Compound & System & Theory & Remark & Result \\
\hline
non-crystalline In–Ga–Zn oxide with [In]:[Ga]:[Zn] = 1:1:2 & O atom (bonded to 2 In and 2 Zn; 2.94 Å from the defect) at an O vacancy (charge +2; the missing O was bonded to 4 In; nearest metals In at 2.3 Å, In at 2.4 Å, In at 2.4 Å, Zn at 2.8 Å and In at 3.3 Å) & LAK on r2SCAN geometries & such values missed their lab check; a learned potential made the glass; includes a lasting rearrangement of the glass & C_Q(¹⁷O) -2.84 MHz \\
amorphous In-Zn oxide (In:Zn = 1:3) & O atom (bonded to 4 Zn; 3.71 Å from the defect) at two interstitial H from a split H2 (charge 0; as one H on metal and a hydroxyl; the metals nearest to either H are Zn at 1.6 Å, Zn at 1.7 Å, Zn at 2.5 Å, Zn at 2.5 Å and In at 2.7 Å) & LAK on r2SCAN geometries & such values missed their lab check; a learned potential made the glass; includes a lasting rearrangement of the glass & C_Q(¹⁷O) 2.09 MHz \\
amorphous gallium-zinc oxide (1:1 Ga:Zn) & O atom (bonded to 2 Ga and 1 Zn; 1.84 Å from the defect) at an O vacancy (charge +2; the missing O was bonded to 3 Ga; nearest metals Ga at 1.8 Å, Ga at 1.8 Å, Ga at 2.3 Å, Zn at 3.3 Å and Zn at 3.4 Å) & DFT (r2SCAN) & such values missed their lab check; a learned potential made the glass; includes a lasting rearrangement of the glass & C_Q(¹⁷O) 5.86 MHz; EFG asymmetry parameter η 0.71 \\
amorphous gallium-zinc oxide (1:2 Ga:Zn) & O atom (bonded to 1 Ga and 3 Zn; 3.59 Å from the defect) at interstitial H (charge -1; as H on metal; nearest metals Ga at 1.5 Å, Ga at 2.6 Å, Zn at 2.9 Å, Zn at 3.0 Å and Ga at 3.1 Å) & DFT (r2SCAN) & such values missed their lab check; a learned potential made the glass; usually not the lowest form at this charge; includes a lasting rearrangement of the glass & C_Q(¹⁷O) -2.64 MHz; EFG asymmetry parameter η 0.35 \\
amorphous Ga2O3 & O atom (bonded to 3 Ga; 3.39 Å from the defect) at an O vacancy (charge 0; the missing O was bonded to 4 Ga; nearest metals Ga at 2.0 Å, Ga at 2.1 Å, Ga at 2.3 Å, Ga at 2.3 Å and Ga at 3.1 Å) & DFT (r2SCAN) & such values missed their lab check; a learned potential made the glass & C_Q(¹⁷O) 2.88 MHz; EFG asymmetry parameter η 0.42 \\
non-crystalline In–Ga–Zn oxide with [In]:[Ga]:[Zn] = 2:3:1 & O atom (bonded to 3 Ga at 1.85 to 2.02 Å), non-defective cell, melt-quench realization 8 & LAK on r2SCAN geometries & such values missed their lab check; a learned potential made the glass & C_Q(¹⁷O) 3.24 MHz \\
non-crystalline In–Ga–Zn oxide with [In]:[Ga]:[Zn] = 10:1:1 & O atom (bonded to 4 In at 2.09 to 2.30 Å), non-defective cell, melt-quench realization 7 & LAK on r2SCAN geometries & such values missed their lab check; a learned potential made the glass & C_Q(¹⁷O) 2.33 MHz \\
amorphous In-Ga oxide (In:Ga = 1:2) & O atom (bonded to 2 Ga; to 1 In and 2 Ga without the defect; 2.67 Å from the defect) at an O vacancy holding one H (charge -1; as H on metal; the missing O was bonded to 2 In and 1 Ga; nearest metals Ga at 1.6 Å, In at 2.4 Å, In at 2.5 Å, Ga at 3.2 Å and Ga at 3.4 Å) & HSE06 on r2SCAN geometries & such values missed their lab check; a learned potential made the glass; metals trap two of the electrons, and in HSE06 such forms are almost never as stable as charge +1; includes a lasting rearrangement of the glass & C_Q(¹⁷O) -6.84 MHz \\
amorphous In-Ga-Zn oxide (In:Ga:Zn = 2:1:3) & O atom (bonded to 1 In, 1 Ga and 2 Zn; to 1 In, 1 Ga and 1 Zn without the defect; 2.81 Å from the defect) at an O vacancy holding one H (charge -1; as H on metal; the missing O was bonded to 2 In, 1 Ga and 1 Zn; nearest metals In at 1.8 Å, In at 2.2 Å, Ga at 2.4 Å, Zn at 2.8 Å and Zn at 3.4 Å) & HSE06 on r2SCAN geometries & such values missed their lab check; a learned potential made the glass; it may ionize in a larger cell; metals trap two of the electrons, and in HSE06 such forms are almost never as stable as charge +1; includes a lasting rearrangement of the glass & C_Q(¹⁷O) 4.17 MHz \\
amorphous In-Zn oxide (In:Zn = 2:1) & O atom (bonded to 1 In and 2 Zn; 2.89 Å from the defect) at an O vacancy holding one H (charge +1; as H on metal; the missing O was bonded to 3 In and 1 Zn; nearest metals In at 2.1 Å, Zn at 2.4 Å, In at 2.6 Å, In at 2.7 Å and In at 3.0 Å) & HSE06 on r2SCAN geometries & such values missed their lab check; a learned potential made the glass; includes a lasting rearrangement of the glass & C_Q(¹⁷O) 2.33 MHz \\
amorphous In-Ga oxide (In:Ga = 3:1) & O atom (bonded to 4 In; 3.53 Å from the defect) at an O vacancy (charge +2; the missing O was bonded to 2 In and 1 Ga; nearest metals Ga at 2.3 Å, In at 2.5 Å, In at 2.5 Å, Ga at 2.6 Å and In at 2.9 Å) & HSE06 on r2SCAN geometries & such values missed their lab check; a learned potential made the glass & C_Q(¹⁷O) 3.26 MHz \\
amorphous gallium-zinc oxide (1:5 Ga:Zn) & O atom (bonded to 2 Ga and 2 Zn; 2.67 Å from the defect) at an O vacancy holding one H (charge -1; as H on metal; the missing O was bonded to 1 Ga and 3 Zn; nearest metals Ga at 1.6 Å, Zn at 1.7 Å, Zn at 2.1 Å, Zn at 2.2 Å and Zn at 3.0 Å) & DFT (r2SCAN) & such values missed their lab check; a learned potential made the glass; it may ionize in a larger cell; metals trap two of the electrons, and in HSE06 such forms are almost never as stable as charge +1 & C_Q(¹⁷O) 3.59 MHz; EFG asymmetry parameter η 0.79 \\
amorphous indium-zinc oxide (1:5 In:Zn) & O atom (bonded to 4 Zn at 1.88 to 1.99 Å), non-defective cell, melt-quench realization 5 & r2SCAN with semicore states & such values missed their lab check; a learned potential made the glass & C_Q(¹⁷O) -1.59 MHz \\
amorphous gallium-zinc oxide (2:1 Ga:Zn) & O atom (bonded to 1 Ga and 3 Zn; to 1 Ga and 2 Zn without the defect; 2.87 Å from the defect) at interstitial H (charge -1; as H on metal; nearest metals Ga at 1.6 Å, Zn at 1.8 Å, Ga at 2.9 Å, Ga at 3.2 Å and Zn at 3.2 Å) & HSE06 on r2SCAN geometries & such values missed their lab check; a learned potential made the glass; usually not the lowest form at this charge; the sign means little, as η is near 1 & C_Q(¹⁷O) -3.19 MHz \\
non-crystalline In–Ga–Zn oxide with [In]:[Ga]:[Zn] = 3:1:1 & O atom (bonded to 3 In and 1 Ga; 3.90 Å from the defect) at interstitial H (charge +1; as a hydroxyl; nearest metals Zn at 2.3 Å, In at 2.6 Å, In at 2.6 Å, In at 2.6 Å and In at 3.0 Å) & HSE06 on r2SCAN geometries & such values missed their lab check; a learned potential made the glass; the structure isn't a minimum in HSE06; includes a lasting rearrangement of the glass & C_Q(¹⁷O) 2.80 MHz \\
amorphous In-Zn oxide (In:Zn = 1:2) & O atom (bonded to 2 In and 2 Zn; 2.79 Å from the defect) at an O vacancy with one H 2.6 Å away (charge -1; as H on metal; the missing O was bonded to 2 In and 1 Zn; the metals nearest to the vacant site are Zn at 1.7 Å, In at 1.7 Å, In at 1.9 Å, In at 3.2 Å and Zn at 3.7 Å) & LAK on r2SCAN geometries & such values missed their lab check; a learned potential made the glass; metals trap two of the electrons, and in HSE06 such forms are almost never as stable as charge +1; the sign means little, as η is near 1 & C_Q(¹⁷O) -2.24 MHz \\
amorphous gallium-zinc oxide (5:1 Ga:Zn) & O atom (bonded to 3 Ga at 1.82 to 1.89 Å), non-defective cell, melt-quench realization 3 & LAK on r2SCAN geometries & such values missed their lab check; a learned potential made the glass & C_Q(¹⁷O) 3.69 MHz \\
amorphous indium-zinc oxide (1:1 In:Zn) & O atom (bonded to 3 In and 1 Zn; 3.91 Å from the defect) at interstitial H (charge +1; as a hydroxyl; nearest metals Zn at 2.2 Å, In at 2.6 Å, In at 2.7 Å, In at 2.7 Å and In at 2.9 Å) & LAK on r2SCAN geometries & such values missed their lab check; a learned potential made the glass & C_Q(¹⁷O) -2.22 MHz \\
non-crystalline In–Ga–Zn oxide with [In]:[Ga]:[Zn] = 1:1:4 & O atom (bonded to 3 Zn; to 4 Zn without the defect; 3.34 Å from the defect) at an O vacancy with one H 3.4 Å away (charge -1; as H on metal; the missing O was bonded to 1 Ga and 2 Zn; the metals nearest to the vacant site are Zn at 1.6 Å, Zn at 1.7 Å, Zn at 2.1 Å, Zn at 2.2 Å and Zn at 3.3 Å) & HSE06 on r2SCAN geometries & such values missed their lab check; a learned potential made the glass; it may ionize in a larger cell; metals trap two of the electrons, and in HSE06 such forms are almost never as stable as charge +1; includes a lasting rearrangement of the glass & C_Q(¹⁷O) 4.52 MHz \\
non-crystalline In–Ga–Zn oxide with [In]:[Ga]:[Zn] = 2:1:2 & O atom (bonded to 2 Ga and 1 Zn; 3.01 Å from the defect) at interstitial H (charge -1; as H on metal; nearest metals Zn at 1.6 Å, In at 1.9 Å, Ga at 3.4 Å, Zn at 3.5 Å and Zn at 3.5 Å) & LAK on r2SCAN geometries & such values missed their lab check; a learned potential made the glass; usually not the lowest form at this charge & C_Q(¹⁷O) 4.43 MHz \\
amorphous In-Ga-Zn oxide (In:Ga:Zn = 3:2:1) & O atom (bonded to 2 In and 1 Ga at 1.93 to 2.18 Å), defect-free, quenched sample 3 & LAK on r2SCAN geometries & such values missed their lab check; a learned potential made the glass & C_Q(¹⁷O) -3.43 MHz \\
non-crystalline In–Ga–Zn oxide with [In]:[Ga]:[Zn] = 1:4:1 & O atom (bonded to 1 In and 2 Ga; 2.94 Å from the defect) at interstitial H (charge -1; as a hydroxyl; nearest metals Ga at 2.5 Å, Ga at 2.7 Å, In at 2.7 Å, In at 2.7 Å and Zn at 2.8 Å) & HSE06 on r2SCAN geometries & such values missed their lab check; a learned potential made the glass; metals trap two of the electrons, and in HSE06 such forms are almost never as stable as charge +1; includes a lasting rearrangement of the glass & C_Q(¹⁷O) 4.54 MHz \\
amorphous indium-zinc oxide (5:1 In:Zn) & O atom (bonded to 4 In at 2.19 to 2.25 Å), non-defective cell, melt-quench realization 7 & r2SCAN with semicore states & such values missed their lab check; a learned potential made the glass & C_Q(¹⁷O) 1.80 MHz \\
amorphous In-Ga-Zn oxide (In:Ga:Zn = 1:2:1) & O atom (bonded to 3 Ga; 3.68 Å from the defect) at interstitial H (charge +1; as a hydroxyl; nearest metals Ga at 2.3 Å, In at 2.6 Å, Ga at 2.8 Å, Ga at 2.8 Å and Ga at 2.9 Å) & HSE06 on r2SCAN geometries & such values missed their lab check; a learned potential made the glass & C_Q(¹⁷O) 6.62 MHz \\